Computed values

## the reaction Si2H6* → 2 SiH3* on Mo(110) precovered with 7.1 F per nm², 1.12 nm² cell
harmonic transition-state theory on rev-vdW-DF2 results
remark: this method missed its lab check on clean surfaces' barriers; the layer rearranges into a higher form than its reference, and a lower one may exist; an adsorbate has partly split; an adsorbed state may be short-lived; it may split as it lands; further bonds break past the saddle
log10 of the forward rate constant in s⁻¹ (200 °C): 10.1
log10 of the forward rate constant in s⁻¹ (300 °C): 10.6
log10 of the forward rate constant in s⁻¹ (400 °C): 10.9

## CF$_{2}$CO* → CFCO* + F* on Ru(0001)
harmonic transition-state theory on RPBE//rev-vdW-DF2 results
log10 of the forward rate constant in s⁻¹ (200 °C): 8.9
log10 of the forward rate constant in s⁻¹ (300 °C): 9.7
log10 of the forward rate constant in s⁻¹ (400 °C): 10.2
log10 of the backward rate constant in s⁻¹ (300 °C, per site at unit coverages): 2.4
log10 of the reaction probability per collision from the gas (300 °C): 0.0

## the reaction OH* → H* + O* on Rh(211) precovered with 7.5 O per nm², 1.07 nm² cell
harmonic transition-state theory on RPBE//rev-vdW-DF2 results
log10 of the forward rate constant in s⁻¹ (200 °C): 1.9
log10 of the forward rate constant in s⁻¹ (300 °C): 3.8
log10 of the forward rate constant in s⁻¹ (400 °C): 5.3
log10 of the backward rate constant in s⁻¹ (300 °C, per site at unit coverages): 11.2

## elementary step CHCHCHCCHO* + O* → CCHCHCCHO* + OH* on Ir(111)
harmonic transition-state theory on r2SCAN+rVV10//rev-vdW-DF2 results
remark: the same calculation in rev-vdW-DF2 missed its lab check on barriers
log10 of the forward rate constant in s⁻¹ (200 °C, per site at unit coverages): -1.9
log10 of the forward rate constant in s⁻¹ (300 °C, per site at unit coverages): 0.8
log10 of the forward rate constant in s⁻¹ (400 °C, per site at unit coverages): 2.7
log10 of the backward rate constant in s⁻¹ (300 °C, per site at unit coverages): 2.1

## the reaction Ta((CH3)3CN)(N(CH3)2)2(NH3)* → Ta((CH3)3CN)(N(CH3)2)2* + NH3* on N-terminated ε-TaN(10-11)
harmonic transition-state theory on optB88-vdW//rev-vdW-DF2 results
remark: the same calculation in rev-vdW-DF2 missed its lab check on barriers
log10 of the forward rate constant in s⁻¹ (200 °C): 10.5
log10 of the forward rate constant in s⁻¹ (300 °C): 11.2
log10 of the forward rate constant in s⁻¹ (400 °C): 11.6
log10 of the backward rate constant in s⁻¹ (300 °C, per site at unit coverages): -2.8

## the reaction CH3O* → CH3* + O* on Si-terminated NbSi2(10-12)
harmonic transition-state theory on optB88-vdW//rev-vdW-DF2 results
remark: the same calculation in rev-vdW-DF2 missed its lab check on barriers; a structure isn't fully relaxed; the surface itself rearranges
log10 of the forward rate constant in s⁻¹ (200 °C): 1.1
log10 of the forward rate constant in s⁻¹ (300 °C): 3.3
log10 of the forward rate constant in s⁻¹ (400 °C): 4.8

## the reaction Ni(Cp)* → Ni(cyclo[CCHCHCHCH])* + H* on Si-terminated NiSi2(111)
harmonic transition-state theory on r2SCAN+rVV10//rev-vdW-DF2 results
remark: the same calculation in rev-vdW-DF2 missed its lab check on barriers
log10 of the forward rate constant in s⁻¹ (200 °C): -5.9
log10 of the forward rate constant in s⁻¹ (300 °C): -2.5
log10 of the forward rate constant in s⁻¹ (400 °C): -0.1
log10 of the backward rate constant in s⁻¹ (300 °C, per site at unit coverages): -3.2

## the reaction Ti(NH3)I3* → Ti(NH2)I3* + H* on N/Ti-terminated TiN(100)
harmonic transition-state theory on RPBE//rev-vdW-DF2 results
log10 of the forward rate constant in s⁻¹ (200 °C): 7.3
log10 of the forward rate constant in s⁻¹ (300 °C): 8.1
log10 of the forward rate constant in s⁻¹ (400 °C): 8.7
log10 of the backward rate constant in s⁻¹ (300 °C, per site at unit coverages): 3.3